LiZnPS$_{4}$ (I$\bar{4}$), start: HSE06 / G0W0 from HSE06 (with r2SCAN's spin-orbit coupling added) / least direct gap by G0W0 from HSE06 with spin-orbit coupling: 5.27 eV / excess of the least direct gap over the band gap by G0W0 from HSE06 with spin-orbit coupling: 0.43 eV